DFT results

CuPt-ordered Ga$_{2}$PAs, (11$\bar{2}$0) facet, thickness t = 7.8 Å by HSE06@PBE => ionization potential 5.52 eV
Rb$_{2}$PdC$_{2}$ in No. 164, boron incorporated on the carbon sublattice (B$_{C}$), -0.75% biaxial strain in the (0001) plane, 1/12 doping by DFT (r2SCAN) => largest spin moment on one atom 0.233 μB
Hf6ZrMoN4 in Imm2 by DFT (PBE) => formation energy -1.13 eV per atom
B$_{3}$Sb$_{2}$As in No. 44 by DFT (PBEsol) => calculated band gap 0.63 eV
Ge$_{5}$Si in No. 119, arsenic incorporated on the silicon sublattice (As$_{Si}$), substituted fraction x = 1/5 by PET-MAD-S 1.6 (machine-learned potential) => substitution energy 0.39 eV
MgHg$_{2}$SeTe$_{2}$ in No. 156, silver incorporated on the mercury sublattice (Ag$_{Hg}$) (next to 3 Se and 1 Te), doped with 12.5% silver by DFT (r2SCAN) => lattice constant a 4.502 Å, lattice constant c 11.04 Å, mean distance from the doped site to its 4 nearest neighbours 2.694 Å, change in volume per atom -1.443 %
IrCu$_{5}$Al$_{4}$ in No. 12, (010) facet, thickness t = 4.0 Å by DFT (PBE) => work function 4.49 eV
Fe$_{3}$PtNi$_{2}$ in No. 65, (100) facet, thickness t = 5.5 Å by EAM (force field) => surface energy 2.10 J/m²